First-principles data

compound, symmetry, method, result
tetragonal Bi2PrO4Cl, No. 123, r2SCAN, in-plane electron effective mass m*_ab 0.25 m_0; m_e* along c 0.54 m_0
cubic Rh7Yb4As6, No. 229, r2SCAN, reflectivity at 450 nm 50 %; reflectivity at 550 nm 49 %; reflectivity at 633 nm 51 %; reflectivity at 650 nm 52 %
orthorhombic GaSc3, No. 71, r2SCAN, ρλ along the worst axis 18.6 ×10⁻¹⁶ Ω m²
tetragonal AgPt3Sr2Si4, No. 115, r2SCAN, average QTAIM atomic volume of Sr 16.9 Å3; average QTAIM atomic volume of Pt 25.3 Å3; average QTAIM atomic volume of Ag 19.1 Å3; average QTAIM atomic volume of Si 14.5 Å3
tetragonal Pt3CrY2Si4, No. 115, r2SCAN, plasma energy 3.55 eV; r.m.s. Fermi speed 5.35 ×10⁵ m/s; electrical resistivity times electron MFP 21.2 ×10⁻¹⁶ Ω m²; plasma frequency along the direction where it is lowest 1.04 eV; highest plasma frequency ω_p in any direction 4.29 eV; electrical resistivity times electron mean free path (ρ·λ) for transport along the best axis 14.6 ×10⁻¹⁶ Ω m²
orthorhombic AuRb4Br3, No. 65, r2SCAN+rVV10 shifted to the HSE06 gap, long-wavelength index of refraction 1.74; electronic dielectric constant 3.03; index of refraction at 589 nm 1.80; Δn(λ → ∞) 0.009; 589 nm birefringence 0.017; constringence 17
monoclinic PbAgBrCl2, No. 11, r2SCAN+rVV10, electron band mass 0.47 m_0
orthorhombic NbAg3Te2S2, No. 35, r2SCAN+rVV10, electric field gradient (EFG) V_zz at sulfur nuclei -4.01 ×10²¹ V/m²; S quadrupolar asymmetry parameter η_Q 0.15; size of the S NMR quadrupolar coupling C_Q 6.73 MHz; maximum sulfur nuclear quadrupole resonance (NQR) frequency 3.38 MHz
trigonal Nb4Ge2CN, No. 164, r2SCAN, ρλ along the worst axis 14.6 ×10⁻¹⁶ Ω m²
triclinic (H3O)Na3(UO2)2(SeO3)4·H2O, No. 2, r2SCAN+rVV10, average Bader charge of Na 0.90 e; average Bader charge of U 3.07 e; average Bader charge of H 0.65 e; average Bader charge of Se 2.08 e; average Bader charge of O -1.13 e
monoclinic Co2SrBr6, No. 15, r2SCAN+U+rVV10, electric field gradient (EFG) V_zz at strontium nuclei -5.07 ×10²¹ V/m²; Sr quadrupolar asymmetry parameter η_Q 0.08; size of the Sr NMR quadrupolar coupling C_Q 37.4 MHz; maximum strontium nuclear quadrupole resonance (NQR) frequency 6.23 MHz; electric field gradient (EFG) V_zz at cobalt nuclei 2.99 ×10²¹ V/m²; Co quadrupolar asymmetry parameter η_Q 0.41
orthorhombic MgRb2H3F, No. 71, r2SCAN, "E_g (r2SCAN, no SOC) 3.87 eV"
triclinic C18H16Cl2N2O2, No. 2, r2SCAN+rVV10, electron effective mass for density of states calculations 5.6 m_0; effective density of states for electrons at T = 300 K 3.3e+20 per cm³; splitting between the lowest and second-lowest conduction bands 0.00 eV; effective hole mass 8.2 m_0; effective hole mass for density of states calculations 6.9 m_0; effective density of states at the valence band edge at 300 K 4.5e+20 per cm³
orthorhombic Ga11Y3, No. 71, r2SCAN, formation energy -0.46 eV atom⁻¹
ScMg5, Cmmm, r2SCAN, imaginary part of the interband dielectric function at 0.5 eV 96; imaginary part of the interband dielectric function at 0.75 eV 67; imaginary part of the interband dielectric function at 1 eV 37; imaginary part of the interband dielectric function at 1.25 eV 25; imaginary part of the interband dielectric function at 1.5 eV 20; imaginary part of the interband dielectric function at 2 eV 20
monoclinic CaSb2F8, No. 12, r2SCAN+rVV10, effective hole mass for density of states calculations 5.8 m_0; effective density of states at the valence band edge at 300 K 3.5e+20 per cm³; energy separation between the two highest valence bands 0.44 eV
monoclinic Ga2PbCl6, No. 15, r2SCAN+rVV10, formation energy -1.24 eV atom⁻¹
monoclinic C10H9BrO3, No. 4, r2SCAN+rVV10, electron effective mass for density of states calculations 1.8 m_0; effective density of states for electrons at T = 300 K 5.9e+19 per cm³; splitting between the lowest and second-lowest conduction bands 0.23 eV; effective hole mass 8.0 m_0; effective hole mass for density of states calculations 8.6 m_0; effective density of states at the valence band edge at 300 K 6.4e+20 per cm³
MnRhZnGa, F-43m, r2SCAN, plasma energy 5.98 eV; r.m.s. Fermi speed 7.20 ×10⁵ m/s; electrical resistivity times electron MFP 10.4 ×10⁻¹⁶ Ω m²; spin polarization P of the electric current 43 %
cubic Mg2Ca6P, No. 225, r2SCAN, magnetization M 0.07 Bohr magnetons per atom
ZnRhTeO6, P-31c, r2SCAN, average volume per atom 11.1 A^3/atom
Li2NpN2, P-3m1, r2SCAN, average volume per atom 11.7 A^3/atom
monoclinic UScSr2S6, No. 14, HSE06, calculated E_g (direct) 2.51 eV
Na3PtH4, Cmcm, r2SCAN, plasma energy 3.06 eV; r.m.s. Fermi speed 7.00 ×10⁵ m/s; electrical resistivity times electron MFP 38.3 ×10⁻¹⁶ Ω m²; plasma frequency along the direction where it is lowest 1.38 eV; highest plasma frequency ω_p in any direction 4.82 eV; electrical resistivity times electron mean free path (ρ·λ) for transport along the best axis 16.8 ×10⁻¹⁶ Ω m²